| Formula | Method | Result |
|---|---|---|
| P41212 SiO2(100) on P-4m2 AlGaAs2(100) [zincblende (110)] | r2SCAN+rVV10 with HSE06 band edges | valence offset (film less substrate) -3.98 eV; conduction offset (film less substrate) 1.82 eV |
| film of trigonal Li2ZrF6(10-10) on rhombohedral AlF3(01-12) | r2SCAN+rVV10 with HSE06 band edges | valence offset (film less substrate) 0.0931 eV; conduction offset (film less substrate) -1.67 eV |
| Fm-3m K2SnCl6(100) on P4/mmm K2PdCl4(001) | r2SCAN+rVV10 with HSE06 band edges | valence offset (film less substrate) -1.09 eV; conduction offset (film less substrate) -0.446 eV |
| cubic CdF2(110)/tetragonal SnO2(110), lattice match 3 | r2SCAN+rVV10 | work of separation 1.46 J/m²; shortest distance across 2.03 Å; interface dipole -2.52 eV |